When grain-boundary S in fcc Au, S11 (113)[1-10] symmetric tilt boundary (solute on the Au site 1.7 Å away from the interface plane, boundary area of 0.71 nm² per solute atom) is calculated with r²SCAN (remark: this method missed its lab check), the segregation energy from a substitutional site in bulk Au (negative if bound) is -0.18 eV. When a Zn atom (bonded to 4 O; 3.66 Å from the defect) at an O vacancy holding one H (charge +1; as H on metal; the missing O was bonded to 3 In and 1 Zn; nearest metals In at 2.0 Å, Zn at 2.3 Å, In at 2.4 Å, In at 2.5 Å and Zn at 2.8 Å) in amorphous mixed oxide of indium, gallium and zinc in the atomic proportions 2:1:3 is calculated with LAK on r2SCAN geometries (remark: such values missed their lab check; a learned potential made the glass), the quadrupole coupling C_Q of ⁶⁷Zn is -18.1 MHz. We ran LAK on r2SCAN geometries on an O atom (bonded to 2 Ga and 1 Zn at 1.84 to 2.07 Å) in amorphous Ga-Zn-O with Ga:Zn = 2:1 (defect-free, melt-quenched sample 8) (remark: such values missed their lab check; a learned potential made the glass; the sign means little, as η is near 1) and found that its quadrupole coupling C_Q of ¹⁷O is -4.64 MHz. We ran r2SCAN on HSE06 geometries on the Si-vacancy pair (SiLa–VO) in hexagonal La2O3 (charge +2, spin 1/2, on the O site with 6 La at a mean 2.73 Å, about Cs symmetry, nucleus: La with 7 O at 2.35 to 2.85 Å, 3.81 Å from the atom with the most spin, mean of 2 alike) (remark: the isotropic part lacks core polarization) and found that its isotropic ¹³⁹La hyperfine coupling a is 14.4 MHz and its axial ¹³⁹La hyperfine coupling b (A∥ = a + 2b) is 0.21 MHz. We ran ωB97M-V//ωB97X-D3(BJ) on the gas-phase reaction SiHF2N(CH3)2 + HF → SiF3N(CH3)2 + H2 (remark: this method missed its lab check on activation energies) and found that its activation enthalpy at 298 K (from separated reactants, singlet path) is 100.5 kJ/mol. We ran r2SCAN+rVV10 on a t-HfO2 (101) slab in vacuum (P42/nmc, 6 cation layers) (indexed on a 3.6 × 3.6 × 5.2 Å cell, with 2 H2O taken up on each face, doped with 2 Gd for Hf and 1 O vacancy per 45 Å² cell, dopants in the outermost cation layer at the face with the lower vacuum level before doping) (remark: not checked against measurements; includes the doped film's leaving its phase) and found that its mean effective coordination number of Gd is 6.65, its mean bond length of Gd is 2.321 Å, its mean Bader charge of Gd is 2.13 e, its shortest distance from Gd to Gd is 3.56 Å, its shortest distance from Gd to O vacancy is 2.03 Å and its mean change in the bond vectors far from the dopants is 0.22 Å. When w-Al0.75Sc0.25N with 2.08% of the anion sites occupied by C and 2.08% by O (zero stress, one Al36Sc12CN46O SQS supercell, coherent switching path through the planar layered-hexagonal structure) is calculated with r2SCAN+rVV10, the mean travel of the anions relative to the cations is 1.055 Å and the effective charge of an anion over its travel is -3.00 e. When a surface Zr atom (bonded to 6 O, and to N of the adsorbate; 1.4 Å below the adsorbate-free surface's top heavy atom; one of 2 alike) beside intact adsorbed Zr(NEtMe)4 on hydroxylated (-111) surface of monoclinic ZrO2 with 4.5 bridging OH groups per nm² (surface coverage 0.75 nm⁻²) is calculated with r2SCAN+rVV10 (remark: a bond of the surface opens), the shortest bond length Zr-O is 2.07 Å, the longest bond length Zr-O is 2.30 Å and the bond length Zr-N (to the adsorbate) is 2.47 Å.